Task: estimate the PBEsol on HSE06 geometries result for La on Zr's site next to Sr on Hf's site in HfZrO4 (Pc) (polar orthorhombic phase, Hf and Zr in alternate (001) planes, charge 0, spin 1/2, about C1 symmetry, nucleus: Hf with 7 O at 2.06 to 2.23 Å, 3.19 Å from the atom with the most spin) (remark: the defect's images may have set the spin's place).
Answer: N↑ − N↓ in the atom's Voronoi cell -0.005 electrons

Task: estimate the r2SCAN on HSE06 geometries result for Zn on Si's site next to interstitial Na in diamond cubic Si (Fd-3m) (charge 0, spin 1/2, about Cs symmetry, nucleus: Si with 4 Si at 2.35 to 2.36 Å, 6.05 Å from the atom with the most spin) (remark: probably depends on the cell's size).
Answer: N↑ − N↓ in the atom's Voronoi cell 0.024 electrons

Q: What does r2SCAN on HSE06 geometries give for a nearest-neighbor Ta_{Hf}–C_{O} pair in m-hafnia (charge +2, spin 1/2, on the O site with 3 Hf at a mean 2.08 Å, about C1 symmetry, nucleus: C with 1 O at 1.44 Å, 1 Ta at 2.05 Å and 1 Hf at 2.28 Å, part of the defect and with the most spin)?
A: The N↑ − N↓ in the atom's Voronoi cell is 0.677 electrons.

Q: What does PBEsol on HSE06 geometries give for a nearest-neighbor S_{C}–B_{Si} pair in 4H-silicon carbide (4H polytype, charge 0, spin 1/2, on the hexagonal site of C and the hexagonal site of Si, about Cs symmetry, nucleus: Si with 3 C at 1.83 to 1.84 Å and 1 S at 2.23 Å, with the most spin) (remark: the cell is far too small for this state; sensitive to the k-mesh)?
A: The N↑ − N↓ in the atom's Voronoi cell is 0.100 electrons.

Task: estimate the PBEsol on HSE06 geometries result for a nearest-neighbor Sc_{Zr}–Al_{Zr} pair in monoclinic zirconium dioxide (charge -1, spin 1/2, about C1 symmetry, nucleus: Sc with 7 O at 2.06 to 2.37 Å, part of the defect, 2.37 Å from the atom with the most spin) (remark: this charge is never the stable one).
Answer: N↑ − N↓ in the atom's Voronoi cell -0.008 electrons

Q: What does HSE06 give for Co_{Ge} in diamond-cubic germanium (Fd-3m, cubic) (at the measured lattice, charge -1, spin 1, about C3v symmetry, nucleus: Ge with 4 Ge at 2.44 to 2.46 Å, 3.98 Å from the atom with the most spin, mean of 6 alike) (remark: sensitive to the k-mesh)?
A: The N↑ − N↓ in the atom's Voronoi cell is 0.013 electrons, the integrated s spin density inside the atomic PAW sphere is 0.003 electrons, the integrated p spin density inside the atomic PAW sphere is 0.003 electrons and the atomic d spin population ρ_d (PAW sphere) is 0.001 electrons.

Q: What does HSE06 give for F on N's site next to In on Ga's site in wurtzite GaN (P63mc) (charge +1, spin 1/2, about Cs symmetry, nucleus: F with 3 Ga at 2.06 to 2.10 Å, part of the defect, 2.56 Å from the atom with the most spin) (remark: this charge is never the stable one)?
A: The N↑ − N↓ in the atom's Voronoi cell is 0.141 electrons, the integrated s spin density inside the atomic PAW sphere is 0.016 electrons and the integrated p spin density inside the atomic PAW sphere is 0.040 electrons.

Q: What does r2SCAN on HSE06 geometries give for a nearest-neighbor Zn_{Sn}–Ta_{Sn} pair in rutile tin dioxide (P42/mnm, tetragonal) (charge 0, spin 1/2, about Cs symmetry, nucleus: Sn with 6 O at 2.01 to 2.14 Å, 2.14 Å from the atom with the most spin)?
A: The N↑ − N↓ in the atom's Voronoi cell is -0.007 electrons.

Task: estimate the DD-PBE0 on HSE06 geometries result for a nearest-neighbor F_{O}–Al_{Ti} pair in anatase (titanium dioxide) (charge +1, spin 1/2, about C1 symmetry, nucleus: Al with 5 O at 1.84 to 1.94 Å and 1 F at 1.90 Å, part of the defect, 1.94 Å from the atom with the most spin) (remark: a lower, rearranged state exists).
Answer: N↑ − N↓ in the atom's Voronoi cell -0.005 electrons

Q: What does PBEsol on HSE06 geometries give for a nearest-neighbor Sn_{Ga}–As_{Ga} pair in zincblende gallium arsenide (F-43m, cubic) (charge 0, spin 1/2, about Cs symmetry, nucleus: Sn with 4 As at 2.57 to 2.61 Å, part of the defect, 4.87 Å from the atom with the most spin)?
A: The N↑ − N↓ in the atom's Voronoi cell is 0.007 electrons.

Task: estimate the PBEsol on HSE06 geometries result for Se_{Si} in zincblende GeSi (an ordered alloy, charge +1, spin 1/2, about Td symmetry, nucleus: Ge with 3 Si at 2.38 to 2.39 Å and 1 Se at 2.60 Å, with the most spin, mean of 4 alike).
Answer: N↑ − N↓ in the atom's Voronoi cell 0.106 electrons

Task: estimate the DD-PBE0 on HSE06 geometries result for a nearest-neighbor O_{i}–Hf_{Al} pair in alpha-aluminum oxide (R-3c, rhombohedral) (charge 0, spin 1/2, about C1 symmetry, nucleus: Al with 7 O at 1.88 to 2.12 Å, 1.98 Å from the atom with the most spin) (remark: this charge is never the stable one).
Answer: N↑ − N↓ in the atom's Voronoi cell -0.007 electrons

Task: estimate the r2SCAN on HSE06 geometries result for a nearest-neighbor Hf_{Al}–Hf_{Al} pair in wurtzite aluminum nitride (charge -1, spin 1/2, about Cs symmetry, nucleus: Hf with 5 N at 2.04 to 2.93 Å, part of the defect and with the most spin, mean of 2 alike).
Answer: N↑ − N↓ in the atom's Voronoi cell 0.245 electrons

Q: What does PBEsol on HSE06 geometries give for Hf on Si's site next to Sn on Si's site in α-quartz SiO2 (P3221) (charge +1, spin 1/2, about C1 symmetry, nucleus: Si with 4 O at 1.60 to 1.62 Å, 4.67 Å from the atom with the most spin)?
A: The N↑ − N↓ in the atom's Voronoi cell is 0.000 electrons.

Q: What does PBEsol on HSE06 geometries give for a nearest-neighbor P_{In}–C_{P} pair in ZB indium phosphide (charge 0, spin 1/2, about Cs symmetry, nucleus: In with 4 P at 2.56 to 2.58 Å, 2.58 Å from the atom with the most spin)?
A: The N↑ − N↓ in the atom's Voronoi cell is 0.036 electrons.

Task: estimate the DD-PBE0 on HSE06 geometries result for a nearest-neighbor Hf_{Si}–Al_{Si} pair in β-silicon nitride (charge 0, spin 1/2, about Cs symmetry, nucleus: Si with 4 N at 1.69 to 1.77 Å, 3.39 Å from the atom with the most spin, mean of 2 alike).
Answer: N↑ − N↓ in the atom's Voronoi cell 0.000 electrons